{"compound": "CaPdIn2", "system": "(001) film, about 8 Å thick, with Al for the outermost In", "method": "PBEsol+DMFT", "maximum PM-phase persistent d-shell moment [μ_B]": 0.013, "highest instantaneous on-site magnetic moment of the d electrons [μ_B]": 0.628, "quasiparticle mass enhancement factor m*/m_b": 1.002}
{"compound": "hexagonal Mo3VSe8", "space_group": "P-6m2, #187", "system": "Va_Se⁰ defect (site 4 of 4), 36-atom cell", "method": "PBEsol+DMFT", "maximum PM-phase persistent d-shell moment [μ_B]": 0.585, "highest instantaneous on-site magnetic moment of the d electrons [μ_B]": 1.875}
{"compound": "hexagonal dinickel germanide", "space_group": "P6_3/mmc, #194", "system": "Cr_Ge defect, 25% Cr", "method": "PBEsol+DMFT", "maximum PM-phase persistent d-shell moment [μ_B]": 3.272, "highest instantaneous on-site magnetic moment of the d electrons [μ_B]": 3.578}
{"compound": "inverse Heusler Mn2CoGa", "system": "In_Mn defect (next to 4 Co and 4 Mn), 1 in 16", "method": "PBEsol+DMFT", "maximum PM-phase persistent d-shell moment [μ_B]": 2.705, "highest instantaneous on-site magnetic moment of the d electrons [μ_B]": 3.067}